According to TASK, CaRu2S4O2 (C2) has a density of states N(E) averaged over approximately EF ± 0.4 eV of 0.561 states/eV per atom.